## Hf3Cu6Ga5 (C2/m), neutral Hf vacancy (12-fold site), 28-atom cell
r²SCAN results
mean outward displacement of first-shell atoms from the defect site: -0.012 Å
maximum atomic displacement in the host lattice: 0.063 Å

## Al9Pd13 (P-3m1), Pd-site Au (site 1 of 4), sublattice concentration 1/26
GGA-PBEsol results
D(E) averaged from about 0.4 eV below to about 0.4 eV above E_F: 0.303 states/eV per atom

## Cu4Rh2La (I4/mmm), La-site Zr, sublattice concentration 1/4
PET-OMAD-S (machine-learned potential) results
ΔE_sub: 0.16 eV

## AlZnNO (Pca21), (1 0 0) surface, thickness t = 8.2 Å
DFT-LDA results
remark: doubtful: it includes the strain energy of another functional's geometry
γ_surf: 1.72 J m-2

## KScSe2 (R-3m), (11-20) surface, 5.9 Å film
r2SCAN+rVV10 results
computed minimum direct band gap: 1.518 eV

## RhNb4Ta3 (P4/mmm)
GGA-PBEsol results
V/N: 17.1 A^3/atom

## 1T-HfTe2 (P-3m1), Al substituting for Hf, 1 in 9
OFR2 results
D(E) averaged from about 0.4 eV below to about 0.4 eV above E_F: 0.224 states/eV per atom

## GaCu2Pt5 (Pbam), (1 0 0) surface, thickness t = 8.1 Å
r2SCAN+SOC results
remark: doubtful: it includes the strain energy of another functional's geometry
γ_surf: 1.97 J m-2